Calculated properties

Q: What does optB88-vdW on rev-vdW-DF2 geometries give for an ordered monolayer of the sulfonic acid C12H26O3S (R-SO3H → RSO3* + H*, R = dodecyl, H* on a surface anion) on bare m-HfO2(-111) surface (remark: this kind of calculation missed its lab check)?
A: The preferred areal density based on per-molecule energy (2.29 versus 4.58) is 2.29 molecules/nm².

Q: What does BEEF-vdW on rev-vdW-DF2 geometries give for an ordered monolayer of the alcohol C12H26O (R-OH → RO* + ½ H2, R = dodecyl) on bare Cu(111) (remark: this kind of calculation missed its lab check)?
A: The energetically most favorable coverage on a per-molecule basis (out of 3.64, 4.55 and 5.21) is 3.64 molecules/nm².

Q: What does r²SCAN+rVV10 on rev-vdW-DF2 geometries give for an ordered monolayer of the phosphonic acid C2H7O3P (R-PO(OH)2 → RPO3H* + ½ H2, R = ethyl) on clean W(110) (remark: this kind of calculation missed its lab check)?
A: The energetically most favorable coverage on a per-molecule basis (out of 3.54, 4.04 and 4.72) is 4.72 molecules/nm².

Q: What does optB88-vdW on rev-vdW-DF2 geometries give for an ordered monolayer of the amine C18H39N (R-NH2 → RNH2*, R = octadecyl) on clean Cu2O(111) (remark: this kind of calculation missed its lab check; a non-stoichiometric surface may be more stable; at one density or more, not every molecule is bonded to the surface; at one density or more, includes a rearrangement of the surface)?
A: The preferred areal density based on per-molecule energy (3.23 versus 4.84) is 3.23 molecules/nm².

Q: What does rev-vdW-DF2 give for an ordered monolayer of the sulfonic acid C18H38O3S (R-SO3H → RSO3* + H*, R = octadecyl, H* on a surface anion) on clean α-Al2O3(0001) surface (remark: this kind of calculation missed its lab check)?
A: The energetically most favorable coverage on a per-molecule basis (out of 2.56, 3.41 and 5.11) is 3.41 molecules/nm².

Q: What does r²SCAN+rVV10 on rev-vdW-DF2 geometries give for an ordered monolayer of the phosphonic acid C12H24F3O3P (R-PO(OH)2 → RPO3H* + H*, R = 12,12,12-trifluorododecyl, H* on a surface anion) on bare m-WO3(001) surface (remark: this kind of calculation missed its lab check; at one density or more, protons moved, so the layer isn't quite the equation's product)?
A: The preferred areal density based on per-molecule energy (1.84 versus 3.69) is 3.69 molecules/nm².

Task: estimate the BEEF-vdW on rev-vdW-DF2 geometries result for an ordered monolayer of the thiol C11H24OS (R-SH → RS* + ½ H2, R = 11-hydroxyundecyl) on clean TiN(100) (remark: this kind of calculation missed its lab check).
Answer: energetically most favorable coverage on a per-molecule basis (out of 3.2, 3.74 and 4.48) 4.48 molecules/nm²

Task: estimate the rev-vdW-DF2 result for an ordered monolayer of the phosphonic acid C11H23O3P (R-PO(OH)2 → RPO3H* + ½ H2, R = undec-10-enyl) on bare Co(0001) (remark: this kind of calculation missed its lab check).
Answer: energetically most favorable coverage on a per-molecule basis (out of 3.17, 3.81 and 4.76) 4.76 molecules/nm²